Computed values

Calculations on solid Ti2(C11H17)2F6 (C11H17 has SMILES CCc1c(C)c(C)[c-](C)c1C) (molecular crystal, space group P21/c, 8 formula units per primitive cell) with rev-vdW-DF2 yield an average Ti–F bond length of 1.934 Å, an average Ti–C bond length of 2.365 Å, a mean ligand-bridged Ti–Ti distance of 3.321 Å, a closest approach of fluorine and hydrogen atoms in different molecules of 2.26 Å, a closest approach of carbon and hydrogen atoms in different molecules of 2.60 Å and a shortest intermolecular carbon–carbon contact distance of 3.30 Å.